Cs₂SnSe₂S (C2/m) / r²SCAN+rVV10 shifted to the HSE06 gap / static refractive index n(0) 2.04 / ε∞ 4.16 / RI at 589 nm 2.14 / birefringence in the long-wavelength limit 0.184 / Δn(589 nm) 0.233 / Abbe coefficient 13
NiSeO₄ (C2/c) / r²SCAN+U shifted to the HSE06 gap / static refractive index n(0) 1.76 / ε∞ 3.12 / RI at 589 nm 1.79 / birefringence in the long-wavelength limit 0.114 / Δn(589 nm) 0.119 / Abbe coefficient 36
SrV(BO₃)₂ (P1̄) / r²SCAN+U shifted to the HSE06 gap / static refractive index n(0) 1.90 / ε∞ 3.60 / RI at 589 nm 1.95 / birefringence in the long-wavelength limit 0.222 / Δn(589 nm) 0.256 / Abbe coefficient 23
FrPH (P1) / r²SCAN+rVV10 shifted to the HSE06 gap / static refractive index n(0) 1.94 / ε∞ 3.77 / RI at 589 nm 2.06 / birefringence in the long-wavelength limit 0.163 / Δn(589 nm) 0.208 / lowest photon energy with direct absorption coefficient α_dir ≥ 1 μm⁻¹ 2.62 eV
SrCuNb₂O₆F (I4̄m2) / r²SCAN shifted to the HSE06 gap / static refractive index n(0) 2.13 / ε∞ 4.55 / RI at 589 nm 2.23 / birefringence in the long-wavelength limit 0.110 / Δn(589 nm) 0.175 / lowest photon energy with direct absorption coefficient α_dir ≥ 1 μm⁻¹ 3.10 eV
Li₂PbTeO₆ (Pnn2) / r²SCAN shifted to the HSE06 gap / static refractive index n(0) 1.97 / ε∞ 3.88 / RI at 589 nm 2.03 / birefringence in the long-wavelength limit 0.089 / Δn(589 nm) 0.091 / Abbe coefficient 22
Cs₂Li₃AlO₄ (Ibam) / r²SCAN shifted to the HSE06 gap / static refractive index n(0) 1.73 / ε∞ 2.99 / RI at 589 nm 1.75 / birefringence in the long-wavelength limit 0.036 / Δn(589 nm) 0.041 / Abbe coefficient 47
Lu₂Ge₂O₇ (P1̄) / r²SCAN shifted to the HSE06 gap / static refractive index n(0) 1.87 / ε∞ 3.50 / RI at 589 nm 1.90 / birefringence in the long-wavelength limit 0.026 / Δn(589 nm) 0.026 / Abbe coefficient 53
K2TaO3F (I4mm) / r²SCAN shifted to the HSE06 gap / static refractive index n(0) 1.78 / ε∞ 3.17 / RI at 589 nm 1.81 / birefringence in the long-wavelength limit 0.051 / Δn(589 nm) 0.064 / Abbe coefficient 34
Te₂Br (Pnma) / r²SCAN+rVV10 shifted to the HSE06 gap / static refractive index n(0) 3.65 / ε∞ 13.3 / RI at 589 nm 4.73 / birefringence in the long-wavelength limit 1.118 / Δn(589 nm) 0.530 / lowest photon energy with direct absorption coefficient α_dir ≥ 1 μm⁻¹ 0.94 eV
Sc₄C₃ (I4̄3d) / r²SCAN shifted to the HSE06 gap / static refractive index n(0) 3.76 / ε∞ 14.2 / RI at 589 nm 4.37 / lowest photon energy with direct absorption coefficient α_dir ≥ 1 μm⁻¹ 1.01 eV / calculated absorption onset relative to the band gap 0.01 eV / lowest photon energy with direct absorption coefficient α_dir ≥ 10 μm⁻¹ 1.73 eV
Na₃BaSr₂BiSb₂ (Amm2) / r²SCAN shifted to the HSE06 gap with spin–orbit coupling / static refractive index n(0) 3.00 / ε∞ 9.02 / RI at 589 nm 3.88 / birefringence in the long-wavelength limit 0.028 / Δn(589 nm) 0.758 / lowest photon energy with direct absorption coefficient α_dir ≥ 1 μm⁻¹ 1.33 eV
ordered Mg₀.₂₅Hg₀.₇₅S (P4̄3m) / r²SCAN+rVV10 shifted to the HSE06 gap / static refractive index n(0) 2.57 / ε∞ 6.63 / RI at 589 nm 2.74 / lowest photon energy with direct absorption coefficient α_dir ≥ 1 μm⁻¹ 1.38 eV / calculated absorption onset relative to the band gap 0.02 eV / lowest photon energy with direct absorption coefficient α_dir ≥ 10 μm⁻¹ 2.59 eV
Pb₁₃O₁₀Br₆ (C2/c) / r²SCAN shifted to the HSE06 gap / static refractive index n(0) 2.24 / ε∞ 5.00 / RI at 589 nm 2.35 / birefringence in the long-wavelength limit 0.045 / Δn(589 nm) 0.046 / Abbe coefficient 14
C₆H₁₅N₃O₇ (P2₁) / r²SCAN+rVV10 shifted to the HSE06 gap / static refractive index n(0) 1.57 / ε∞ 2.47 / RI at 589 nm 1.58 / birefringence in the long-wavelength limit 0.105 / Δn(589 nm) 0.111 / Abbe coefficient 60
RbAgNiF₆ (P312) / r²SCAN+U shifted to the HSE06 gap / static refractive index n(0) 1.67 / ε∞ 2.80 / RI at 589 nm 1.84 / birefringence in the long-wavelength limit 0.160 / Δn(589 nm) 0.308 / lowest photon energy with direct absorption coefficient α_dir ≥ 1 μm⁻¹ 2.47 eV